Simulation summary

## a-InGaZnO (In:Ga:Zn = 2:1:2), In atom (bonded to 5 O at 2.05 to 2.17 Å), defect-free quenched configuration #3
LAK on r2SCAN geometries results
remark: such values missed their lab check, which had only other elements; a learned potential made the glass; the sign means little, as η is near 1
indium-115 quadrupolar coupling C_Q: -124 MHz

## IGZO (InGaZnO₄) in P2/m, no. 10, interstitial O, Ga and Zn ordered in rows, charge +1, spin 1/2, about Cs symmetry, nucleus: In with 6 O at 2.14 to 2.26 Å, 5.71 Å from the atom with the most spin, mean of 2 alike
PBEsol on HSE06 geometries results
remark: the state is in doubt
quadrupolar coupling constant CQ of ¹¹⁵In: 191 MHz
Voronoi atomic spin population ρ: 0.001 electrons